crystal & case & method & remark & magnitude of the vacuum-level offset between the two faces [eV] \\
\hline
M-phase (P21/c) HfO$_2$ (111) film with 5 layers of metal ions and vacuum on both sides & with 4 × (O replaced by NH) on each face per 49 Å² cell & r²SCAN on r²SCAN+rVV10 geometries & not checked against measurements; sensitive to the arrangement of H & 0.01 \\
M-phase (P21/c) ZrO$_2$ ($\bar{1}$01) film with 8 layers of metal ions and vacuum on both sides & with 1 H2O taken up on each face per 35 Å² cell & r²SCAN on r²SCAN+rVV10 geometries & not checked against measurements; sensitive to the arrangement of H & 0.00 \\
freestanding (110)-oriented tetragonal Hf$_{0.5}$Zr$_{0.5}$O$_2$ (P42/nmc) thin film with a thickness of 6 cation layers & indexed on a 3.6 × 3.6 × 5.2 Å cell, Hf and Zr in alternate planes, with 2 × (O replaced by NH) on each face per 26 Å² cell & PBEsol on r²SCAN+rVV10 geometries & not checked against measurements; it may have no barrier to the lower form; sensitive to the arrangement of H; only metastable & 0.01 \\